First-principles data

Formula, Space group, System, Method, Remark, Formation enthalpy [eV per atom], experimental value
RuCoCaSiGe, "P4mm, #99", 1 + 1 superlattice, r2SCAN, -, -0.55, -
VTaBi2O8, "I-4m2, #119", 1 + 1 superlattice, PBEsol, -, -2.08, -
Co2HfSiGe, I4mm, 3 + 3 superlattice, MACE-MPA-0 (machine-learned potential), -, -0.59, -
PtNiTi6, "Pm-3, #200", 1 + 1 superlattice, PBEsol, -, -0.44, -
GeBiSe, C2/m, -, LDA, doubtful: it includes the strain energy of another functional's geometry, -0.02, -
AlSe, I4/mmm, -, PBEsol, -, -0.57, -
Cu2Ni3Co3, "Pmn2_1, #31", 2 + 2 superlattice, MACE-MPA-0 (machine-learned potential), -, 0.07, -
LaCoBi2, P4/nmm, -, PBEsol, -, -0.47, -
Ni4Nb3Ta, "I4mm, #107", -, SevenNet-l3i5 (machine-learned potential), -, -0.20, -
Al2SeSBr2, "Pm, #6", -, PET-OMAD-S+D3(BJ) (machine-learned potential), -, -1.11, -
Au5Ag5Pt2, "Pmma, #51", 2 + 2 superlattice, PBEsol, -, -0.01, -
SrCaIr2O6, Amm2, 1 + 1 superlattice, LDA, doubtful: it includes the strain energy of another functional's geometry, -2.07, -
Ta2LuYN4, "P-6m2, #187", 2 + 2 superlattice, PBEsol, -, -1.69, -
BiAl6SbTe4, "P4/mmm, #123", 1 + 1 superlattice, r2SCAN, -, -0.12, -
Ni4Mn2NbTa, "P4/mmm, #123", 1 + 1 superlattice, PBEsol, -, -0.20, -
PbPt2Y, "P6_3/mmc, #194", -, r2SCAN, -, -0.88, -
Pt2Ir2PdV, "C2/m, #12", 1 + 1 superlattice, LDA, doubtful: it includes the strain energy of another functional's geometry, -0.16, -
purple plague (AuAl2), "Fm-3m, #225", -, vdW-DF3-opt2, -, -0.45, formation enthalpy = -30.2 kcal/mol (298 K)
AuNiZrSi2, "I-4m2, #119", -, vdW-DF, doubtful: it includes the strain energy of another functional's geometry, -0.33, -
Au3RbKCsAs2, "R-3m, #166", 2 + 2 superlattice, PBEsol, -, -0.47, -
PbZrCaBaO6, "Cm, #8", 1 + 1 superlattice, PBEsol, -, -2.57, -
CuCr3, "Pm-3n, #223", -, optB86b-vdW, doubtful: it includes the strain energy of another functional's geometry, 0.24, -
CrZrTaC3, Imm2, -, r2SCAN, doubtful: it includes the strain energy of another functional's geometry, -0.52, -
Al2InScSb4, "P3m1, #156", 1 + 1 superlattice, MS0, doubtful: it includes the strain energy of another functional's geometry, -0.16, -